DFT results

Q: What does r2SCAN+rVV10 give for a (100)-oriented surface of cubic RhSbS [P213]?
A: The surface energy per unit area is 1.3 J/m².

Task: estimate the r2SCAN meta-GGA result for a (001)-oriented surface of orthorhombic Ca2Pt2Cd [Immm].
Answer: surface energy per unit area 0.9 J/m²

Task: estimate the r2SCAN+rVV10 result for a (001)-oriented surface of triclinic Y2HgS4 [P-1].
Answer: surface energy per unit area 0.2 J/m²

Task: estimate the r2SCAN+rVV10 result for a (211)-oriented surface of tetragonal Th2Mo [I4/mcm].
Answer: surface energy per unit area 1.3 J/m²

Q: What does r2SCAN+rVV10 give for the (110) surface of CsLaBe4N4 [P4/mcc]?
A: The surface energy per unit area is 1.0 J/m².

Task: estimate the r2SCAN meta-GGA result for a (001)-oriented surface of tetragonal SrAl2Si2 [I4/mmm].
Answer: surface energy per unit area 0.6 J/m²

Q: What does r2SCAN+rVV10 give for a (001)-oriented surface of tetragonal CsMgPt5Bi2 [P4/mmm] (another cut)?
A: The surface energy per unit area is 0.5 J/m².

Q: What does r2SCAN+rVV10 give for the (110) surface of CsCuO [Cmcm]?
A: The surface energy per unit area is 0.3 J/m².

Task: estimate the r2SCAN+rVV10 result for a (0001)-oriented surface of hexagonal LaPdBi [P63/mmc].
Answer: surface energy per unit area 1.2 J/m²

Task: estimate the r2SCAN+rVV10 result for a (0001)-oriented surface of rhombohedral LuInSe2 [R-3m].
Answer: surface energy per unit area 0.2 J/m²

Task: estimate the r2SCAN+rVV10 result for a (110)-oriented surface of monoclinic AcBO3 [P21/m].
Answer: surface energy per unit area 0.8 J/m²

Q: What does r2SCAN meta-GGA give for a (101)-oriented surface of tetragonal AcGaGe [I-4m2]?
A: The surface energy per unit area is 1.0 J/m².